- the reaction cyclo[CCCHCHCH]* → CCHCHCHC* on Ru(10-11): harmonic transition-state theory on r2SCAN+rVV10//rev-vdW-DF2 (remark: the same calculation in rev-vdW-DF2 missed its lab check on barriers; no saddle, as the path falls straight to the products) lg(k_fwd/s⁻¹) at 200 °C 6.0, lg(k_fwd/s⁻¹) at 300 °C 7.4, lg(k_fwd/s⁻¹) at 400 °C 8.4, decadic logarithm of the backward rate coefficient in s⁻¹ at 300 °C -2.8
- decomposition of surface-bound AlBr₂ to surface-bound AlBr and bromine adatom on Mo(111): harmonic transition-state theory on rev-vdW-DF2 (remark: this method missed its lab check on barriers) lg(k_fwd/s⁻¹) at 200 °C 11.4, lg(k_fwd/s⁻¹) at 300 °C 11.5, lg(k_fwd/s⁻¹) at 400 °C 11.6, log10 of the site-normalized backward rate constant in s⁻¹ at unit coverages, 300 °C 7.2